Simulation summary

ReB2-type tungsten diboride in P6_3/mmc was studied in GGA-PBE, where its density of states within about 0.2 eV of the Fermi energy equals 0.121 states/eV per atom. Within PBE+U, Eu3GeO5 in R3m is found to have a highest spin moment of any atom of 6.730 μB. wurtzite-derived magnesium germanium nitride was studied in vdW-DF-cx, where its hole eff. mass (directional harmonic avg.) equals 0.530 m_e. Within GGA-PBEsol, TaNbAs2P2 in Cm (under uniaxial strain of +1% in the [001] direction) is found to have a longest Nb–neighbour distance in the first coordination sphere of 3.296 Å and an average strain perpendicular to the loading direction of -0.252 %.